Computed values

LDA predicts that a neutral arsenic-on-antimony antisite (AsSb) (site 2 of 5) in Al$_7$As$_2$Sb$_5$ (space group P1) (calculated in a cell of 42 atoms) has a theoretical widest DOS gap near the Fermi level E$_F$ of 0.356 eV and a theoretical gap between the highest occupied and lowest unoccupied levels of 0.356 eV.

HSE06 gives a neutral oxygen monovacancy (VO) (next to 2 Hf and 2 Zn) in HfO$_8$SnZn$_4$ (space group P2/m) (calculated in a cell of 28 atoms) a theoretical widest DOS gap near the Fermi level E$_F$ of 2.504 eV and a theoretical gap between the highest occupied and lowest unoccupied levels of 2.504 eV.

HISS predicts that pyrite-type GeN2 (space group Pa-3) has a theoretical widest DOS gap near the Fermi level E$_F$ of 4.622 eV and a theoretical gap between the highest occupied and lowest unoccupied levels of 4.622 eV.

HSE12 gives In$_2$MgPo$_4$ (space group I$\bar{4}$) a theoretical widest DOS gap near the Fermi level E$_F$ of 1.227 eV and a theoretical gap between the highest occupied and lowest unoccupied levels of 1.227 eV.

r2SCAN predicts that a neutral sulfur monovacancy (VS) (site 4 of 6) in a sheet of S$_3$SeSnTi (calculated in a cell of 36 atoms) (remark: doubtful) has a theoretical widest DOS gap near the Fermi level E$_F$ of 0.686 eV.

WC gives a chlorine dopant on a sulfur site (ClS) (site 4 of 6) in Cd$_2$HgS$_6$Zn$_3$ (space group Pm) (8.33% Cl substitution) a theoretical widest DOS gap near the Fermi level E$_F$ of 1.007 eV and a theoretical gap between the highest occupied and lowest unoccupied levels of 0.000 eV.

DSH predicts that Au substituting for Ag (site 2 of 2) in LaAg5F8 (space group I-4m2) (1 in 10) has a theoretical widest DOS gap near the Fermi level E$_F$ of 4.437 eV and a theoretical gap between the highest occupied and lowest unoccupied levels of 4.437 eV.

DD-PBE0 predicts that Cd$_2$SSe (space group Cm) has a theoretical widest DOS gap near the Fermi level E$_F$ of 1.880 eV and a theoretical gap between the highest occupied and lowest unoccupied levels of 1.880 eV.

HSE06 gives a neutral O vacancy (4-fold site) in CaH12O6Cl2 (space group P321) (42-atom cell) a theoretical widest DOS gap near the Fermi level E$_F$ of 6.747 eV and a theoretical gap between the highest occupied and lowest unoccupied levels of 6.747 eV.

r2SCAN predicts that a neutral F vacancy in RhF3 (space group Fd-3m) (32-atom cell) has a theoretical widest DOS gap near the Fermi level E$_F$ of 0.282 eV.

HSE06 gives a neutral aluminum-on-arsenic antisite (AlAs) (site 1 of 4) in Al$_5$As$_4$InP$_2$ (space group P1) (calculated in a cell of 24 atoms) (remark: doubtful: the moment doesn't fit the electron count, so bands are partly filled on this k-mesh) a theoretical widest DOS gap near the Fermi level E$_F$ of 0.519 eV, a theoretical gap between the highest occupied and lowest unoccupied levels of 0.000 eV, a total spin magnetic moment of the cell of 1.25 Bohr magnetons and a highest spin moment of any atom of 0.231 Bohr magnetons.

GW (G₀W₀@r2SCAN) gives GaInN$_5$Sc$_3$ (space group Imm2) a theoretical widest DOS gap near the Fermi level E$_F$ of 2.018 eV and a theoretical gap between the highest occupied and lowest unoccupied levels of 2.018 eV.